Simulation summary

α-cristobalite SiO2(101) with 4.9 single silanols per nm², etch step (*O)Si(OH)3 + HF(g) → *OH + SiF(OH)3(g) (HF breaking the last Si-O back bond; once the site has reacted with 2 H2O), 1.63 nm² cell | RPBE//r2SCAN+rVV10 (remark: r2SCAN+rVV10 missed its lab check on barriers) | activation barrier relative to the adsorbed reactants: 1.72 eV | TS energy relative to isolated reactants: 1.27 eV | reverse barrier from the adsorbed products: 2.14 eV
H-terminated Si(100)-(2×1) (one H per dimer atom), etch step (*Si)2SiH2 → the surface without it + SiH2(g) (SiH2 leaving; once the site has reacted with 1 H2), simulation box with 1.18 nm² in-plane area | HSE06-D3(BJ)//r2SCAN+rVV10 with a ωB97M-V cluster correction (remark: r2SCAN+rVV10 missed its lab check on barriers; no saddle was found) | forward barrier height ΔE‡: 4.80 eV